Calculated properties

Crystal & Case & Functional & Remark & Core-level Ga 2p binding-energy shift (relative to its element's mean in the defect-free film) [eV] \\
\hline
amorphous InGaZnO4 cooled from the melt at 270 K/ps & Ga atom (with a share of the trapped electrons; neighbours O at 1.87, 1.93 and 2.06 Å; nearest metal In at 2.85 Å; 1.55 Å from the defect) at an O vacancy (charge 0; the missing O was bonded to 2 In, 1 Ga and 1 Zn; nearest metals Ga at 1.5 Å, Zn at 2.2 Å, In at 2.3 Å, In at 2.8 Å and Ga at 3.3 Å) & LAK ΔSCF on r²SCAN geometries & not checked against measurements; a learned potential made the glass & -0.65 \\